LaRh3 on a GaN (0001) substrate by r²SCAN → γ_int 1.05 J/m^2
Ti(0001)/4H-SiC(0001) contact with P substituted for Si at the interface, 3.05×10¹⁴ per cm² by HSE (remark: a lone dopant may differ; an idealized interface; the same calculation in r2SCAN failed its lab check on Si and Ge) → change in n-type Schottky barrier height (doped − undoped) -0.40 eV
VNi2Ga on a Ge (110) substrate by r²SCAN with HSE06 band edges (remark: this method failed its lab check) → electron barrier height 0.39 eV, hole barrier height 0.27 eV
GaAs0.6875Sb0.3125/AlAs0.625Sb0.375, (110) orientation, at the in-plane lattice constant of AlAs0.625Sb0.375 by HSE06+SOC → conduction band discontinuity ΔE_c (positive if higher in the second layer) 0.477 eV, valence band discontinuity ΔE_v (positive if higher in the first layer) 0.444 eV, computed band gap of the first layer 0.645 eV, computed band gap of the second layer 1.566 eV
P63/mcm Zr5Ge3(0001) on R-3m KYS2(0001) by r²SCAN+rVV10 (remark: this method failed a lab check: work of separation) → interfacial work of separation 0.96 J/m^2
R-3m NaYS2(10-14) on Fm-3m CaTe(100) by r²SCAN+rVV10 with HSE06 band edges → valence band discontinuity ΔE_v (positive if higher in the film) -1.19 eV, conduction band discontinuity ΔE_c (positive if higher in the film) -0.03 eV
PtGe (001) [Pnma]/AlTi4N3 (0001) [P63/mmc] interface by r²SCAN+rVV10 → interfacial work of separation 4.04 J/m^2, shortest distance across the interface 2.47 Å, contact potential difference V_CPD -0.16 eV
hydrogen at an interfacial interstitial position in the Er3Si5(0001)/Si(111) contact, 1.3×10¹⁴ per cm² by r²SCAN (remark: an idealized interface; this method failed its lab check) → electron SBH 0.09 eV, hole Schottky barrier height 0.69 eV
O-for-As substitution at the TiN/In0.5Ga0.5As interface, TiN(001) ∥ In0.5Ga0.5As(001), 1.44×10¹⁴ per cm² by HSE (remark: the Fermi level reaches a band edge; a coarse k-mesh; an idealized interface; the same calculation in r2SCAN failed its lab check on Si and Ge) → change in n-type Schottky barrier height (doped − undoped) -0.23 eV
ScZn12 on Si(111) by r²SCAN with HSE06 band edges (remark: this method failed its lab check) → electron barrier height 0.40 eV, hole barrier height 0.71 eV
Cr3C2 (001) [Pnma]/HfZrO4 (101) [P-1] [baddeleyite (-101)] interface by r²SCAN+rVV10 with HSE06 band edges (remark: this method failed a lab check: a barrier's change between two metals on one substrate) → electron barrier height 1.44 eV, hole barrier height 3.93 eV
Y2Au on InP(110) by r²SCAN → γ_int -1.40 J/m^2
MoTe2 (0001) [P63/mmc]/BN (0001) [P63/mmc] interface by r²SCAN+rVV10 → interfacial work of separation 0.35 J/m^2, shortest distance across the interface 3.63 Å, interface dipole 0.26 eV
OsSi (110) [P213] with a BAs (110) [F-43m] overlayer by r²SCAN+rVV10 with HSE06 band edges → valence band discontinuity ΔE_v (positive if higher in the film) -0.71 eV, conduction band discontinuity ΔE_c (positive if higher in the film) 0.25 eV
Pnma TiSi(210) on R-3m B(01-12) by r²SCAN+rVV10 (remark: this method failed a lab check: work of separation) → interfacial work of separation 3.27 J/m^2
Ra (110) [Im-3m]/LaP (100) [Fm-3m] interface by r²SCAN+rVV10 with HSE06 band edges (remark: this method failed a lab check: a barrier's change between two metals on one substrate) → electron barrier height -0.50 eV, hole barrier height 0.58 eV
La5Si3 on In2AsP(110) by r²SCAN with HSE06 band edges (remark: this method failed its lab check) → electron barrier height 0.04 eV, hole barrier height 0.71 eV
SiO2 (100) [I-42d]/Fe (110) [Im-3m] interface by r²SCAN+rVV10 (remark: an idealized interface; this method failed its lab check) → ion-clamped inverse interfacial capacitance C_i⁻¹ -1.8 m²/F, interface contribution to EOT (frozen ions) -0.6 Å
P-3m1 Sc2C(01-11) on P21/c HfO2(11-1) by r²SCAN+rVV10 with HSE06 band edges (remark: this method failed a lab check: a barrier's change between two metals on one substrate) → electron barrier height 1.45 eV, hole barrier height 4.21 eV
P in place of Ge or Si at the interface of PtSi(110) on Si0.5Ge0.5(111), 1.25×10¹⁴ per cm² by r²SCAN (remark: the Fermi level reaches a band edge; a lone dopant may differ; an idealized interface; this method failed its lab check) → change in n-type Schottky barrier height (doped − undoped) -0.01 eV
Ni2Si on a Si (111) substrate, with segregated O by r²SCAN → γ_int -0.34 J/m^2
Pd3Sn (110) [Pm-3m]/Sr3GeO (100) [Pnma] interface by r²SCAN+rVV10 (remark: this method failed a lab check: work of separation) → interfacial work of separation 2.21 J/m^2
TaGe2 on a diamond (110) substrate by r²SCAN with HSE06 band edges (remark: this method failed its lab check) → electron barrier height 4.28 eV, hole barrier height 1.02 eV
V3Si on a CdSe (000-1) substrate by r²SCAN → γ_int 0.58 J/m^2